DFT results

formula; symmetry; method; result
indium aluminum arsenide InAl5As6; P31m; PBEsol+D3; atomic volume 23.7 Å3/atom
NaLiVO2; Pm; rSCAN; net magnetization 0.00 μB per atom